[r²SCAN] SrLaCuRuO6 [Pc]: valence-band separation E_v1 − E_v2 within the VBM spin channel = 0.00 eV
[r2SCAN+U] Li₂CoSnO₄ [C2]: mean Bader basin volume V_Bader of Li = 3.0 Å^3, mean Bader basin volume V_Bader of Co = 9.1 Å^3, mean Bader basin volume V_Bader of Sn = 9.6 Å^3, mean Bader basin volume V_Bader of O = 13.3 Å^3
[r²SCAN] Pd₄Pt₅Ga₄ [I4/m]: calculated VBM–CBM gap = 0.00 eV
[r²SCAN] Sc₂FeCu [P4/mmm]: atomic volume = 16.8 Å³/atom
[r²SCAN] YMgRhSi₂ [C2/m]: Y 4d partial density of states at the Fermi level per eV per Y atom = 0.59, Rh 4d partial density of states at the Fermi level per eV per Rh atom = 0.60, Si 3p partial density of states at the Fermi level per eV per Si atom = 0.32
[r2SCAN shifted to the HSE06 gap] SrBeTh₂N₄ [Cmcm]: RI at 589 nm (along a) = 2.71, refractive index n_b at 589 nm = 2.63, n (E ∥ c, λ = 589 nm) = 2.59
[r²SCAN] Ca₄MnN₄ [Pnma]: shear modulus G = 40.7 GPa, Young's modulus E = 102 GPa, Poisson ratio (ν) = 0.26, D_calc = 3.08 g/cm³, B = 67.1 GPa, universal elastic anisotropy (A_U) = 0.57
[r2SCAN+rVV10] Ag2WS4 [P-42m]: electron effective mass for density of states calculations = 2.1 m₀, effective density of states in the conduction band at 300 K = 7.4e+19 per cm³, energy offset of the second conduction band from the first = 0.28 eV, m_h = 0.79 m₀, hole DOS effective mass = 0.97 m₀, valence band effective density of states N_v at 300 K = 2.4e+19 per cm³
[r2SCAN+rVV10] Rb₂Li₂TiS₄ [P4₂/mcm]: 4p orbital population per Rb atom (occupied states) = 6.0, occupied Rb 4p band center relative to the valence band maximum = -10.34 eV, 3d orbital population per Ti atom (occupied states) = 2.7, 3p orbital population per S atom (occupied states) = 5.0, occupied S 3p band center relative to the valence band maximum = -1.65 eV
[r²SCAN] Sr₅IrAu [C2/c]: resistivity × MFP, worst axis = 75.6 ×10⁻¹⁶ Ω m²
[r2SCAN+rVV10] CsKZn₂Sb₂ [P3̄m1]: calculated minimum vertical band gap in the presence of SOC = 0.79 eV
[r2SCAN+rVV10 shifted to the HSE06 gap] ordered In₀.₅Al₀.₅Sb [R3m]: calculated absorption edge offset above E_g = 0.10 eV, direct absorption onset at α = 10 μm⁻¹ = 2.22 eV, direct optical absorption coefficient α at λ = 589 nm = 6.9 per μm, ideal PCE at 0.5 μm absorber thickness (direct transitions only) = 29.4 %